{"formula": "initially bare AlN(10-10), after adsorbing 4.3 F per nm²", "case": "0.93 nm² cell", "xc": "r2SCAN+rVV10", "remark": "a rebuilt layer, which a real surface needn't reach; from a provisional projection", "arithmetic mean of the F-Al ICOHP over added F atoms bonded to 2 Al [eV]": -5.18, "mean BO(F–Al) by ICOBI, added F bonded to 2 Al": 0.38}
{"formula": "structurally rearranged OH-functionalized amorphous Al2O3 that has adsorbed 7.2 HF molecules per square nanometer", "case": "1.11 nm² supercell", "xc": "r2SCAN+rVV10", "remark": "a rebuilt layer, which a real surface needn't reach; from a provisional projection; one patch of a glass that a learned potential made", "arithmetic mean of the F-Al ICOHP over added F atoms bonded to 1 Al [eV]": -6.91, "mean BO(F–Al) by ICOBI, added F bonded to 1 Al": 0.54}